{"formula": "LuScSi2O7", "sg": "C2, No. 5", "case": "N on the O site (site 3 of 4), 1 in 21", "xc": "DFT-PBE", "remark": "doubtful: it includes the strain energy of another functional's geometry", "ΔE_sub [eV]": 4.77}
{"formula": "ordered GaSe0.75S0.25", "sg": "P3m1, No. 156", "case": "Hg on the Ga site (site 6 of 8), 1 in 24", "xc": "vdW-DF2", "remark": "doubtful: it includes the strain energy of another functional's geometry", "ΔE_sub [eV]": 1.25}
{"formula": "GaAl2Sb2As", "sg": "Cm, No. 8", "case": "Sn on the Al site, 1 in 10", "xc": "TPSS", "remark": "doubtful: it includes the strain energy of another functional's geometry", "ΔE_sub [eV]": 0.94}
{"formula": "YScAl4N6", "sg": "Cm, No. 8", "case": "C on the N site (next to 3 Al and 1 Sc), 1 in 18", "xc": "DFT-PBE", "ΔE_sub [eV]": 4.25}
{"formula": "Ta2NbN3", "sg": "P-6, No. 174", "case": "Zr on the Ta site (3-fold site), 1 in 12", "xc": "LAK", "remark": "doubtful: it includes the strain energy of another functional's geometry", "ΔE_sub [eV]": -0.68}
{"formula": "ordered W0.5Mo0.5S0.5Se1.5", "sg": "P3m1, No. 156", "case": "Ga on the W site (next to 3 S and 3 Se), 1 in 6", "xc": "PET-OMat-S+D3(BJ) (machine-learned potential)", "ΔE_sub [eV]": 3.41}
{"formula": "InTe (indium monotelluride)", "sg": "P63/mmc, No. 194", "case": "Zn on the In site, 1 in 16", "xc": "DFT (LDA)", "remark": "doubtful: it includes the strain energy of another functional's geometry", "ΔE_sub [eV]": 0.35}
{"formula": "WTi5C6", "sg": "P-1, No. 2", "case": "Cl on the C site (next to 4 Ti and 2 W), 1 in 18", "xc": "DFT-r2SCAN", "remark": "doubtful: it includes the strain energy of another functional's geometry", "ΔE_sub [eV]": 1.41}
{"formula": "KMgAs", "sg": "P63mc, No. 186", "case": "Sb on the Mg site, 1 in 8", "xc": "MACE-MPA-0 (machine-learned potential)", "ΔE_sub [eV]": 0.62}
{"formula": "hexagonal sodium antimonide", "sg": "P63/mmc, No. 194", "case": "Ca on the Na site (11-fold site), 1 in 18", "xc": "PET-OMat-S (machine-learned potential)", "ΔE_sub [eV]": -0.38}
{"formula": "ordered LiTa0.5Nb0.5O3", "sg": "R3, No. 146", "case": "Zn on the Li site (site 1 of 2), 1 in 8", "xc": "DFT-PBEsol", "remark": "doubtful: it includes the strain energy of another functional's geometry", "ΔE_sub [eV]": 2.80}
{"formula": "ordered Si0.5Ge0.5", "sg": "Imm2, No. 44", "case": "P on the Ge site, under +1.2% of biaxial strain in the (110) plane, 1 in 16", "xc": "DFT-PBEsol", "ΔE_sub [eV]": 0.38}
{"formula": "HfTi7Si8", "sg": "Pm", "case": "V substituting for Ti (site 7 of 7), 1 in 14", "xc": "r2SCAN+D3(BJ)", "remark": "doubtful: it includes the strain energy of another functional's geometry", "ΔE_sub [eV]": 0.87}
{"formula": "PbCdSeTe", "sg": "R3m, No. 160", "case": "As on the Se site, 1 in 7", "xc": "DFT-PBEsol", "ΔE_sub [eV]": 1.22}
{"formula": "ordered GeS0.25Se0.5Te0.25", "sg": "R3m, No. 160", "case": "Cl on the Se site (site 1 of 2), 1 in 8", "xc": "DFT-PBEsol", "remark": "doubtful: it includes the strain energy of another functional's geometry", "ΔE_sub [eV]": 0.38}
{"formula": "Y2PCl3", "sg": "P4/mmm, No. 123", "case": "Ge on the P site, 1 in 4", "xc": "DFT-PBEsol", "ΔE_sub [eV]": 1.35}
{"formula": "NbWSe3Te", "sg": "Pm, No. 6", "case": "As on the Te site (next to 3 W), 1 in 4", "xc": "PET-OMAD-S (machine-learned potential)", "remark": "doubtful: it includes the strain energy of another functional's geometry", "ΔE_sub [eV]": 0.36}
{"formula": "perovskite MgCNi3", "case": "P on the C site, 1 in 8", "xc": "DFT-r2SCAN", "remark": "doubtful: it includes the strain energy of another functional's geometry", "ΔE_sub [eV]": -0.80}
{"formula": "ordered In0.5Al0.5As0.25Sb0.75", "sg": "Pmm2, No. 25", "case": "Cd on the In site (next to 2 As and 2 Sb), 1 in 8", "xc": "DFT-r2SCAN", "remark": "doubtful: it includes the strain energy of another functional's geometry", "ΔE_sub [eV]": 0.75}
{"formula": "WO3", "sg": "Im-3", "case": "Mo substituting for W, 1 in 8", "xc": "DFT-PBEsol", "remark": "doubtful: it includes the strain energy of another functional's geometry", "ΔE_sub [eV]": 0.99}
{"formula": "MgZn2O3", "sg": "P3m1, No. 156", "case": "Ga on the Zn site (site 2 of 4), 1 in 12", "xc": "DFT-PBEsol", "ΔE_sub [eV]": -0.11}
{"formula": "Ca3Ag3P2Bi", "sg": "P3, No. 143", "case": "Se on the P site (next to 3 Ag and 6 Ca), 1 in 6", "xc": "DFT-r2SCAN", "remark": "doubtful: it includes the strain energy of another functional's geometry", "ΔE_sub [eV]": -0.12}
{"formula": "Ga2AlN2As", "sg": "P3m1, No. 156", "case": "Sn on the Al site, 1 in 4", "xc": "DFT-PBE", "remark": "doubtful: it includes the strain energy of another functional's geometry", "ΔE_sub [eV]": 3.19}
{"formula": "SnSi2CGe2", "sg": "P3m1, No. 156", "case": "Bi on the Sn site, 1 in 4", "xc": "DFT (LDA)", "remark": "doubtful", "ΔE_sub [eV]": 1.40}
{"formula": "Li5NbO5", "sg": "C2/m, No. 12", "case": "Zn on the Li site (site 2 of 3), 1 in 15", "xc": "MACE-MPA-0+D3(BJ) (machine-learned potential)", "ΔE_sub [eV]": 2.20}
{"formula": "ZrSiC2", "sg": "P3m1", "case": "N substituting for C (site 2 of 6), 1 in 24", "xc": "DFT-r2SCAN", "ΔE_sub [eV]": -0.85}
{"formula": "Ni3S4 (trinickel tetrasulfide)", "sg": "I41/amd, No. 141", "case": "Ga on the Ni site (6-fold site), 1 in 12", "xc": "PET-OMat-S (machine-learned potential)", "ΔE_sub [eV]": -0.02}
{"formula": "Ga3AsSb2", "sg": "P3m1", "case": "Ge substituting for As, 1 in 4", "xc": "PET-OMat-S (machine-learned potential)", "ΔE_sub [eV]": 0.61}
{"formula": "ordered Ga0.5Al0.5N", "sg": "R3m, No. 160", "case": "Pb on the Al site, 1 in 7", "xc": "DFT-PBE", "remark": "doubtful: it includes the strain energy of another functional's geometry", "ΔE_sub [eV]": 5.55}
{"formula": "ordered Ge0.75Si0.25O2", "sg": "R-3, No. 148", "case": "Al on the Ge site, 1 in 6", "xc": "DFT-PBEsol", "ΔE_sub [eV]": -2.20}
{"formula": "L12 TiPd3", "sg": "Pm-3m", "case": "Hf substituting for Ti, 1 in 8", "xc": "vdW-DF-cx", "remark": "doubtful: it includes the strain energy of another functional's geometry", "ΔE_sub [eV]": -0.88}
{"formula": "Zr2Ga", "sg": "I4/mcm, No. 140", "case": "Zn on the Ga site, 1 in 8", "xc": "DFT-PBEsol", "ΔE_sub [eV]": 1.07}